Task: estimate the r2SCAN0 result for the neutral Ti self-interstitial (Ti_{i}) in Ba2O6SnTi (space group Amm2) (simulation box of 30 atoms).
Answer: calculated energy separation between the highest filled and lowest empty states 2.148 eV

Task: estimate the DFT (PBE) result for the (010) surface of Sc4AlInN6 (space group C2/m) (14.1 Å film).
Answer: electron affinity (EA) 2.86 eV

Task: estimate the r2SCAN+D3(BJ) result for Nb substituting for Hf (Nb_{Hf}) in HfO8TiZr2 (space group I-42m) (sublattice concentration 1/5).
Answer: calculated widest DOS gap near the Fermi level EF 2.775 eV and calculated energy separation between the highest filled and lowest empty states 1.075 eV

Task: estimate the DFT (PBEsol) result for Au substituting for Mg (Au_{Mg}) (site 1 of 2) in Ag2Li3Mg3 (space group Amm2) (8.33% Au substitution).
Answer: mean density of states in a window of roughly ±0.4 eV centred on EF 0.351 states/eV per atom

Experimentally, SiO2 (quartz, P3121) has a mean surface energy of 0.78 J/m² (powder).
Q: What does MACE-MPA-0 (machine-learned potential) give for the (0001) facet of α-quartz silica (t_film = 9.1 Å)?
A: The γ_surf is 2.20 J/m2.

Q: What does DFT (PBE) give for a neutral vacancy on the Pt sublattice (V_{Pt}) (site 1 of 2) in LaPt4Si4Y (space group Cmmm) (vs. pure elements, 30 atoms/cell) (remark: doubtful: it includes the strain energy of another functional's geometry)?
A: The formation energy E_f is 2.89 eV.

Q: What does PBEsol+D3 give for a nanosheet of Bi2SSb2SeTe4 (remark: doubtful)?
A: The ionization potential is 5.79 eV.

Task: estimate the DFT (PBE) result for NaLiCr2O4 (space group P-1).
Answer: lattice parameter a 2.932 Å, b-axis length 5.147 Å and unit-cell edge length c 5.407 Å

Task: estimate the DFT (PBE) result for the (11-20) facet of lithium bismuthate (LiBiO3) (space group R-3c) (t_film = 10.9 Å).
Answer: avg. NN distance rNN 1.970 Å, slab thickness between the outermost nuclei 10.32 Å and separation of the closest pair of atoms 1.879 Å

Q: What does DFT (PBEsol) give for the (11-20) facet of GaInN4Y2 (space group R-3m) (t_film = 6.7 Å)?
A: The γ_surf is 1.65 J/m2.

Q: What does DFT (PBEsol) give for the (110) facet of zinc-blende Si0.5Ge0.5 (slab thickness 13.7 Å, H-passivated)?
A: The ionization potential is 4.41 eV.

Q: What does DFT (PBE) give for the (100) facet of Bi3Ca2K5 (space group I4/mmm) (t_film = 11.3 Å)?
A: The γ_surf is 0.29 J/m2.